Computed values

We ran RPBE on a Ti monovacancy in TiSi2 (titanium disilicide) [Fddd] (a < b < c) (remark: the same calculation in r2SCAN missed its lab check on diffusion in compounds) and found that its migration barrier (along a) is 3.56 eV, its activation energy of diffusion, formation plus migration (along a, stoichiometric crystal at 300 °C) is 5.87 eV, its migration barrier (along b) is 3.56 eV, its activation energy of diffusion, formation plus migration (along b, stoichiometric crystal at 300 °C) is 5.87 eV, its migration barrier (along c) is 3.56 eV and its activation energy of diffusion, formation plus migration (along c, stoichiometric crystal at 300 °C) is 5.87 eV. We ran RPBE//rev-vdW-DF2 on Al(MeCp) adsorbed on Al/Sc-terminated Al3Sc(111) (remark: the same calculation in rev-vdW-DF2 missed its lab check) and found that its adsorption energy (negative if bound) is -1.23 eV and its formation energy (against Al(s), CH4(g) and H2(g)) is 6.67 eV.